DFT results

Within DFT-r2SCAN, the (101̄0) CoRu₇ surface (space group P6̄m2) (top layer CoRu, then 2 Ru and, on the other side, top layer 2 Ru, then 2 Ru and 2 Ru) is found to have a surface energy γ̄ (mean of top and bottom surfaces) of 2.96 J/m² and an average of the principal surface stresses (mean of both faces, tension positive) of 2.1 N/m.
Within DFT-r2SCAN, the (101) Y₅Cu₃ surface (space group P4/mmm) (top layer Cu, then Cu and Cu and, on the other side, top layer Y, then Y, Y, Y and Y) is found to have a surface energy γ̄ (mean of top and bottom surfaces) of 1.33 J/m² and an average of the principal surface stresses (mean of both faces, tension positive) of 0.5 N/m.